formula	functional	remark	result
amorphous Al₂O₃-SiO₂ (38.9 mol% Al₂O₃, balance SiO₂)	DFT-r2SCAN	a learned potential made the glass	ε(0) 6.470
amorphous TiO₂-La₂O₃-HfO₂ (21.2 mol% La₂O₃ and 20.6 mol% HfO₂, balance TiO₂)	DFT-r2SCAN	a learned potential made the glass	ε(0) 25.483
amorphous SiO₂-Al₂O₃-P₂O₅ (20.1 mol% Al₂O₃ and 9.7 mol% P₂O₅, balance SiO₂)	DFT-r2SCAN	a learned potential made the glass	ε(0) 4.375
amorphous HfO₂-Ta₂O₅-SiO₂ (25.1 mol% SiO₂ and 14.3 mol% Ta₂O₅, balance HfO₂)	DFT-r2SCAN	a learned potential made the glass	ε(0) 13.970
amorphous ZrO₂-TiO₂-Ga₂O₃-Al₂O₃ (24.9 mol% TiO₂, 9.5 mol% Ga₂O₃ and 8.9 mol% Al₂O₃, balance ZrO₂)	DFT-r2SCAN	a learned potential made the glass	ε(0) 18.259
amorphous Ta44Ti39Ge17 oxide	DFT-r2SCAN	a learned potential made the glass	ε(0) 17.785
amorphous Ta₀.₈₈Hf₀.₁₂O₂.₄₄	DFT-r2SCAN	a learned potential made the glass	ε(0) 19.058
amorphous Si43Se57	DFT-r2SCAN	a learned potential made the glass	ε(0) 6.524
amorphous Ga52Zn48 oxide	DFT-r2SCAN	a learned potential made the glass	ε(0) 11.886
amorphous Ge₄₀Sb₂₁Te₃₉	DFT-r2SCAN	a learned potential made the glass	ε(0) 35.443
amorphous Si₀.₆₆H₀.₃₄ (2.218 g/cm3)	DFT-r2SCAN	a learned potential made the glass	ε(0) 13.383
amorphous Zr57Mg43 oxide	DFT-r2SCAN	a learned potential made the glass	ε(0) 18.167
amorphous B₂O₃-SiO₂-TiO₂-ZrO₂ (25.1 mol% TiO₂, 22.8 mol% ZrO₂ and 19.8 mol% B₂O₃, balance SiO₂)	DFT-r2SCAN	a learned potential made the glass	ε(0) 8.988
amorphous Nb54Ti46 oxide	DFT-r2SCAN	a learned potential made the glass	ε(0) 25.892
amorphous Al₂O₃-TiO₂-HfO₂ (34.5 mol% TiO₂ and 21.6 mol% HfO₂, balance Al₂O₃)	DFT-r2SCAN	a learned potential made the glass	ε(0) 16.875
amorphous Si₀.₅₃N₀.₄₇ (2.828 g/cm3)	DFT-r2SCAN	a learned potential made the glass	ε(0) 10.726
amorphous Si87Al13 oxide	DFT-r2SCAN	a learned potential made the glass	ε(0) 4.138
amorphous Se₈₄Si₁₆	DFT-r2SCAN	a learned potential made the glass	ε(0) 6.597
amorphous Si₀.₄₂N₀.₃₅H₀.₂₃ (2.465 g/cm3)	DFT-r2SCAN	a learned potential made the glass	ε(0) 8.310
amorphous Ta₂O₅-HfO₂-ZrO₂ (23.4 mol% HfO₂ and 20.3 mol% ZrO₂, balance Ta₂O₅)	DFT-r2SCAN	a learned potential made the glass	ε(0) 18.124
amorphous Zr53Sr47 oxynitride with 17% N	DFT-r2SCAN	a learned potential made the glass	ε(0) 16.800
amorphous Ge₈S₃₂Te₆₀	r2SCAN+rVV10	a learned potential made the glass	static permittivity ε_s 25.4
amorphous In₀.₇₂Sn₀.₂₈O₁.₆₄	DFT-r2SCAN	a learned potential made the glass	ε(0) 15.150
amorphous Al₂O₃-doped HfO₂ (16.3 mol% Al₂O₃)	DFT-r2SCAN	a learned potential made the glass	ε(0) 17.173